DFT results

compound	symmetry	functional	formation energy [eV/atom]
Al4N3P	Cm, #8	HSE	-1.01
Ni2AuSn2	P3m1, #156	mBEEF	-0.27